DFT results

r2SCAN+U run on monoclinic FrVP2O8 in #12 finished: formation energy from the elements = -2.4 eV/atom
r2SCAN+rVV10 run on YInTe2 in R3m finished: formation energy from the elements = -1.1 eV/atom
r2SCAN run on hexagonal IrZr3Hf3Sb2 in #189 finished: formation energy from the elements = -0.8 eV/atom
r2SCAN run on hexagonal ZnCaGe in #187 finished: formation energy from the elements = -0.6 eV/atom
r2SCAN run on tetragonal CoFeBaAs2 in #119 finished: formation energy from the elements = -0.6 eV/atom
r2SCAN run on orthorhombic Ga4Zn4La3 in #71 finished: formation energy from the elements = -0.6 eV/atom
r2SCAN run on rhombohedral NbSr3Ba3O8 in #166 finished: formation energy from the elements = -2.9 eV/atom
r2SCAN+rVV10 run on tetragonal PdBaTe in #109 finished: formation energy from the elements = -1.3 eV/atom
r2SCAN run on monoclinic AuCuF6 in #14 finished: formation energy from the elements = -1.4 eV/atom
r2SCAN run on monoclinic HoTbPm2N4 in #10 finished: formation energy from the elements = -1.8 eV/atom
r2SCAN run on monoclinic Sr3Ge4Si2 in #12 finished: formation energy from the elements = -0.4 eV/atom
r2SCAN+U run on orthorhombic Am3FeO6 in #36 finished: formation energy from the elements = -2.9 eV/atom